Calculated properties

* gas-phase dissociative ionization e⁻ + InMe2(AsH3) → InMe2 + AsH3⁺ + 2 e⁻: PBE0-D3(BJ)//ωB97X-D3(BJ) (remark: not checked against measurements) E_th (thermochemical, 0 K) 9.91 eV
* (110) face of silicon capped with hydrogen atoms, reaction SiHCl(g) + H* → SiH2Cl* (insertion in a surface bond) at a surface Si atom, surface cell area 1.25 nm²: r²SCAN+rVV10 (remark: not checked against measurements) activation energy with respect to the adsorbed reactant 0.10 eV, E_TS relative to separated reactants -0.67 eV, activation energy of the reverse reaction 1.79 eV
* transition state of the gas-phase ligand exchange Hf(N(CH3)2)4 + BH3 → HfH(N(CH3)2)3 + BH2N(CH3)2, singlet pathway, elementary step 2 of 2: ωB97X-D3(BJ) d(B–N) for the bond formed by the reaction 1.50 Å, Mayer bond order of the B–N bond formed in the reaction 1.01
* the gas-phase dissociation Ru(allyl)(CO)2 → Ru(allyl)(CO) + CO: r²SCAN-D4//ωB97X-D3(BJ) (remark: not checked against measurements) dissociation energy at 0 K 2.31 eV
* Hf2Si (I4/mcm), r2SCAN structure: r²SCAN + Boltzmann transport with a constant mean free path (remark: this method missed its lab check; so anisotropic that a polycrystal's value can lie far from the mean) Hall carrier concentration n_H at 295 K (from the magnitude of the mean R_H) 1.32 ×10²² cm⁻³, Hall mobility per nm of mean free path at 295 K 2.32 cm²/(V s)
* dissociative electron capture by In(SH)2 in the gas phase giving In(SH) + SH⁻: ωB97M-V//ωB97X-D3(BJ) (remark: not checked against measurements) E_th (thermochemical, 0 K) -0.86 eV
* amorphous Si3N4 with 4.3 NH2 and 4.3 NH per nm², reaction N-H* + HfCl4 → N-HfCl3* + HCl at a full inhibitor layer of CF3COOH (bound by CF3COOH + NH2* → C2O2F3* + NH3; 3.4 per nm²), 1.16 nm² cell: ωB97M-V//r²SCAN+rVV10 (remark: not checked against measurements; from a constrained structure, not a true saddle; its edge-sharing tetrahedra may be unusually reactive; one patch of a glass that a learned potential made; the slab has a lower form) E_TS relative to the separated reactants 0.28 eV, energy barrier with respect to the adsorbed state 1.51 eV, transition-state energy difference between the inhibited and uninhibited surfaces (inhibited − uninhibited, each at its best site) 1.61 eV
* Cu at the fcc Al Σ5 (210)[001] symmetric tilt GB, solute coverage of one atom per 0.89 nm²: DFT (PBEsol) (remark: only its sign in r2SCAN was checked against measurements) solute-induced change in the work of separation per solute atom in the Rice-Wang model, lowest-energy site on either fracture surface (negative = embrittling) 0.43 eV
* the gas-phase dissociative ionization e⁻ + CF3NO → CF2NO + F⁺ + 2 e⁻, parent molecule: trifluoronitrosomethane: CCSD(T)//ωB97X-D3(BJ) E_th (thermochemical, 0 K) 21.74 eV
* aqueous cleavage of the Si-F bond of Si(OSiH3)2(OH)-F (a cluster model of fluorinated SiO2) by water, +3 explicit H2O, pure H2O, associative: ωB97M-V/SMD//B3LYP-D4 (remark: this method missed its lab check) Gibbs free energy change from the separated reactants to the product complex at 25 °C 30.2 kJ mol⁻¹
* the reaction Mo(N(CH3)2)* → Mo(CH3NCH2)* + H* on Si-terminated hexagonal MoSi2(10-11): r²SCAN+rVV10//rev-vdW-DF2 (remark: the same calculation in rev-vdW-DF2 missed its lab check; the surface itself rearranges; the barrier may be too low, as DFT didn't follow the whole path) E_a from the adsorbed reactant 0.79 eV
* AbC AcB-stacked antiparallel bilayer ZrSe2, compressed along the stacking direction at 8 GPa, stacking written bottom first, anions in caps: r²SCAN+rVV10 (remark: not checked against measurements) valence band maximum at the Γ point with respect to the top-surface vacuum level -5.945 eV, proportion of the valence-band-edge state localised in layer 1 from the bottom 57 %, proportion of the valence-band-edge state localised in layer 2 from the bottom 43 %, CBM energy at the M point referenced to the top-surface vacuum level -5.107 eV, layer 1 contribution to the CBM (layers counted from the bottom) 36 %, layer 2 contribution to the CBM (layers counted from the bottom) 64 %
* amorphous HfO2 bearing 6.7 OH groups per square nanometer, F atom (bonded to 2 Hf of the surface) of reacted XeF2 (split into Xe (with no bond to the surface) and 2 × F (on Hf)), surface coverage 0.84 nm⁻²: r²SCAN ΔSCF on r²SCAN+rVV10 geometries (remark: its lab check passed, but had no case like this; one small patch, and a learned potential made the glass; other products may be lower) F 1s BE (vs. E_vac of the adsorbate-free surface, one-point calibration to experiment) 688.97 eV
* La⁺ + Cl⁻ ion-pair channel in gas-phase electron–LaCl collisions: CCSD(T)//ωB97X-D3(BJ) (remark: not checked against measurements; a ground state's spin is unsure; an atom's spin-orbit lowering may be too small) E_th (thermochemical, 0 K) 7.15 eV
* indium monoantimonide (InSb) (F-43m, cubic), [111] tensile deformation with full transverse and shear relaxation: RPBE σ_true (tension, ε = 1%) 0.57 GPa, σ_true (tension, ε = 2.5%) 1.42 GPa, σ_true (tension, ε = 5%) 2.74 GPa, σ_true (tension, ε = 7.5%) 3.87 GPa, σ_true (tension, ε = 10%) 4.81 GPa, σ_true (tension, ε = 12.5%) 5.44 GPa
* gas-phase dissociative ionization e⁻ + WCl5(SMe) → WCl5⁺ + SMe + 2 e⁻: PBE0-D3(BJ)//ωB97X-D3(BJ) (remark: not checked against measurements) E_th (thermochemical, 0 K) 10.00 eV